Calculated properties

crystal  space group  system  experiment  functional  result
Zr2TiPdSi4  Pm  -  -  DFT-PBEsol  theoretical density 5.887 g/cm³; average nearest-neighbor distance 2.525 Å; unit cell dimension a 5.163 Å; b 3.761 Å; unit-cell parameter c 6.531 Å; conventional unit-cell parameter β 92.90 °
Au2H2SeS  Cm  -  -  rVV10  theoretical density 7.050 g/cm³; average nearest-neighbor distance 1.741 Å; average nearest-neighbor distance for sulfur atoms 1.367 Å; average nearest-neighbor distance for selenium atoms 1.504 Å
TiV4W  F-43m  -1% biaxial strain in the (001) plane  -  DFT-r2SCAN  theoretical density 8.502 g/cm³; average nearest-neighbor distance 2.592 Å; shortest Ti–X distance (X in the first shell) 2.881 Å; longest Ti–X distance (X = first-shell neighbor) 3.023 Å; ε_zz (z normal to the (001) plane) 1.245 %
Ga2H2IBr3  P3m1  -  -  r2SCAN+D3(BJ)  theoretical density 5.188 g/cm³; average nearest-neighbor distance 2.472 Å; unit cell dimension a 3.449 Å; unit-cell parameter c 15.79 Å; average of the 3 shortest interatomic distances from the Ga site 2.029 Å
In3P2Sb  P3m1  -  -  DFT-r2SCAN  theoretical density 5.085 g/cm³; average nearest-neighbor distance 2.600 Å; unit cell dimension a 4.325 Å; unit-cell parameter c 10.65 Å; average of the 4 shortest interatomic distances from the Sb site 2.766 Å
KCdTlCl6  P312  -  -  DFT-HSE06  theoretical density 3.378 g/cm³; average nearest-neighbor distance 2.674 Å; unit cell dimension a 6.814 Å; unit-cell parameter c 6.951 Å; average of the 6 shortest interatomic distances from the K site 3.207 Å
AlAsO4  F-43m  -  AlAsO4 (P3121): density 3.25 g/cm³  DFT-HSE06  theoretical density 2.319 g/cm³; average nearest-neighbor distance 1.665 Å; unit cell dimension a 7.804 Å; average of the 4 shortest interatomic distances from the As site 1.652 Å
Ba2Sr2Ag4Sb3As  Cm  -  -  DFT-HSE06  theoretical density 6.240 g/cm³; average nearest-neighbor distance 2.975 Å; unit cell dimension a 19.63 Å; b 4.776 Å; unit-cell parameter c 8.273 Å; conventional unit-cell parameter β 114.9 °
BaAl2Si2  I4/mmm  -  -  DFT-PBEsol  theoretical density 3.873 g/cm³; average nearest-neighbor distance 2.718 Å; unit cell dimension a 4.259 Å; unit-cell parameter c 11.70 Å; average of the 4 shortest interatomic distances from the Al site 2.555 Å
RbPtO6Br  P312  -  -  DFT-r2SCAN  theoretical density 5.381 g/cm³; average nearest-neighbor distance 1.966 Å; unit cell dimension a 5.040 Å; unit-cell parameter c 6.404 Å; average of the 6 shortest interatomic distances from the Br site 1.837 Å
Y3Tl3ZrTe8  R-3m  -  -  DFT-r2SCAN  theoretical density 6.095 g/cm³; average nearest-neighbor distance 3.096 Å; unit cell dimension a 8.723 Å; unit-cell parameter c 24.70 Å; average of the 6 shortest interatomic distances from the Tl site 3.447 Å
SrSnPbTe3  Imm2  -  -  DFT-r2SCAN  theoretical density 6.259 g/cm³; average nearest-neighbor distance 3.243 Å; unit cell dimension a 4.634 Å; b 6.536 Å; unit-cell parameter c 13.95 Å; average of the 6 shortest interatomic distances from the Sr site 3.314 Å
In5GaAs3P3  P3m1  -  -  DFT-r2SCAN  theoretical density 5.087 g/cm³; average nearest-neighbor distance 2.545 Å; unit cell dimension a 4.197 Å; unit-cell parameter c 20.57 Å; average of the 4 shortest interatomic distances from the P site 2.563 Å
LaMgSi  I4_1md  -  -  DFT-r2SCAN  theoretical density 4.130 g/cm³; average nearest-neighbor distance 2.850 Å; unit cell dimension a 4.446 Å; unit-cell parameter c 15.56 Å; average of the 3 shortest interatomic distances from the Mg site 2.580 Å
Tl3TaTe4  I-43m  -  -  DFT-PBEsol  theoretical density 7.900 g/cm³; average nearest-neighbor distance 2.886 Å; unit cell dimension a 8.185 Å; d_avg (Te site to first-shell neighbours) 2.607 Å
Al  R-3m  -  Al (phase not stated): density 2.7 g/cm³ (4.2 K, 99.7% purity)  DFT-r2SCAN  theoretical density 1.913 g/cm³; average nearest-neighbor distance 2.611 Å; unit cell dimension a 7.100 Å; unit-cell parameter c 19.31 Å; d_avg (Al site to first-shell neighbours) 2.690 Å